Within r²SCAN+rVV10, an α-In2Se3-type monolayer of In2S3 (at -1% biaxial strain, uniform polarization reversal at fixed lattice, starting with the fourfold metal below and sixfold above, s is the path length over all atoms) (remark: not checked against measurements) is found to have an electric potential of the vacuum above relative to the vacuum below at s = 5.61 Å of 1.66 V.